| Compound | Space group | Theory | Result |
|---|---|---|---|
| LaGaAl | P-6m2 | DFT-PBEsol | e-ph-limited resistivity at 300 K, minimised over current direction 35.88 μΩ-cm; ratio of the resistivity along the least conductive direction to that along the most conductive 2.29; electrical resistivity of a square nanowire 8 nm wide at 300 K 51.8 μΩ-cm |
| FeNiPtGe | Pmmm | DFT (r2SCAN) | energy change from FM to the most stable non-FM ordering -89 meV per magnetic atom |
| MgF | P4/nmm | DFT (r2SCAN) | r2SCAN resistivity of a square wire of width 8 nm at 300 K 17.5 μΩ-cm |
| rosiaite (PbSb2O6) | - | hybrid DFT (HSE06) | calculated direct band gap 3.86 eV; mass per unit volume 6.84 g cm⁻³; energy above the lowest-energy combination of other phases -108 meV per atom |